First-principles data

clean (110)-oriented RuAl surface, Cl atom (bonded to Zr, and to Ru of the surface; one of 4 alike) of intact adsorbed ZrCl4, θ = 1.00 nm⁻² by PBEsol ΔSCF on r²SCAN+rVV10 geometries (remark: not checked against measurements) → Cl 2p3/2 binding energy shift relative to Cl bonded to Zr in gas-phase ZrCl4 (work function of the adsorbate-free surface added) -2.61 eV
hydroxylated (-111) surface of monoclinic HfO2 with 2.3 terminal and 2.3 bridging OH groups per nm², Cl atom (in Cl3Hf; bonded to Hf, and to Hf of the surface; Cl-Hf 2.58 Å, Cl-surface Hf 2.73 Å) of the adsorbed product of the step O-H* + HfCl4 → O-HfCl3* + HCl, θ = 0.76 nm⁻² by PBEsol ΔSCF on r²SCAN+rVV10 geometries (remark: not checked against measurements; the product may have lower forms) → Cl 2p3/2 binding energy minus that of Cl bonded to Hf in gaseous HfCl4 -2.55 eV
bare Pnma-NiSi(010) (shortest cell edge along b), Cl atom (bonded to Mo) of intact adsorbed MoCl5, θ = 0.89 nm⁻² by RPBE ΔSCF on r²SCAN+rVV10 geometries (remark: not checked against measurements; the thin slab distorts; the surface is metastable, as it has a lower form; partly dissociated, with a bond stretched by over 18%; at best metastable, as a reacted form is lower; a charge-transfer final state, so the main line may lie higher) → Cl 2p3/2 binding energy shift relative to Cl bonded to H in gas-phase HCl (work function of the adsorbate-free surface added) -5.21 eV
Si(110):H with a single H on every topmost Si atom, Cl atom (in ClMoO2; bonded to Mo) of the adsorbed product of the step Si-H* + MoO2Cl2 → Si-MoO2Cl* + HCl, θ = 0.80 nm⁻² by HSE06 ΔSCF on r²SCAN+rVV10 geometries (remark: not checked against measurements; the product may have lower forms; less sure, as electrons probably drifted into a level that the hole pulls down) → Cl 2p3/2 binding energy minus that of Cl bonded to Mo in gaseous MoO2Cl2 -2.56 eV
bare Rh(111), Cl atom (bonded to Nb, and to Rh of the surface; one of 2 alike) of intact adsorbed NbCl5, coverage 1.01 per nm² by r²SCAN ΔSCF on r²SCAN+rVV10 geometries (remark: not checked against measurements; at best metastable, as a reacted form is lower) → Cl 2p3/2 XPS chemical shift from Cl in the 2.27 Å Cl–Nb bond of gas-phase NbCl5 (work function of the adsorbate-free surface added) -2.40 eV, initial-state part of the Cl 2p3/2 shift (relative to Cl bonded to Nb in gaseous NbCl5, 2.27 Å from its heavy neighbour, after adding the adsorbate-free surface's work function) 0.11 eV, final-state (screening) part of the Cl 2p3/2 shift (relative to Cl bonded to Nb in gaseous NbCl5, 2.27 Å from its heavy neighbour, after adding the adsorbate-free surface's work function) -2.51 eV
silanol-terminated SiO2 (α-cristobalite, (101) face) with 4.9 single ≡Si–OH sites per nm², Cl atom (in CH3Cl3Ta; bonded to Ta; accepting an H bond from O; one of 3 alike) of the adsorbed product of the step O-TaCl4* + AlMe3 → O-TaMeCl3* + AlMe2Cl (earlier: TaCl5 binds at O-H and loses Cl as HCl), θ = 0.61 nm⁻² by r²SCAN ΔSCF on r²SCAN+rVV10 geometries (remark: not checked against measurements; the product may have lower forms) → Cl 2p3/2 BE shift (ref. average of the inequivalent Ta-bonded Cl atoms in TaCl5 gas) -0.99 eV, initial-state part of the Cl 2p3/2 shift (relative to Cl bonded to Ta in gaseous TaCl5, the mean over its unlike such atoms) -0.41 eV, final-state (screening) part of the Cl 2p3/2 shift (relative to Cl bonded to Ta in gaseous TaCl5, the mean over its unlike such atoms) -0.58 eV
pristine Ru(0001), Cl atom (in Cl3W; bonded to W) of the adsorbed product of the step WCl4* → WCl3* + Cl* (earlier: WCl5 dissociates at its bond to Cl), θ = 0.99 nm⁻² by RPBE ΔSCF on r²SCAN+rVV10 geometries (remark: not checked against measurements; the product may have lower forms) → Cl 2p3/2 binding energy shift relative to Cl bonded to H in gas-phase HCl (work function of the adsorbate-free surface added) -4.54 eV
bare, unpassivated amorphous InGaZnO4, Cl atom (bonded to Ti, and to Zn of the surface) of intact adsorbed TiCl4, θ = 0.86 nm⁻² by PBEsol ΔSCF on r²SCAN+rVV10 geometries (remark: not checked against measurements; one small patch, and a learned potential made the glass) → Cl 2p3/2 binding energy minus that of Cl bonded to Ti in gaseous TiCl4 -1.38 eV